the reaction CH3CHC* → CH2CHC* + H* on Si-terminated tetragonal MoSi2(112) by harmonic transition-state theory on r²SCAN+rVV10//rev-vdW-DF2 (remark: the same calculation in rev-vdW-DF2 missed its lab check on barriers; the surface itself rearranges) -> log10 k_fwd (s⁻¹) at 200 °C 7.2, log10 k_fwd (s⁻¹) at 300 °C 8.2, log10 k_fwd (s⁻¹) at 400 °C 8.9
the reaction CH3C* → CH3* + C* on Ir(211) by harmonic transition-state theory on rev-vdW-DF2 (remark: this method missed its lab check on barriers) -> log10 k_fwd (s⁻¹) at 200 °C -2.3, log10 k_fwd (s⁻¹) at 300 °C 0.5, log10 k_fwd (s⁻¹) at 400 °C 2.5, log₁₀(k_−1/s⁻¹), reverse step, per site with θ = 1 for each reacting adsorbate, T = 300 °C 2.4